Ni3CuO (Pm-3m) by WC (remark: without LO-TO splitting) -> highest phonon wavenumber at q = 0 (without LO–TO splitting) 616 1/cm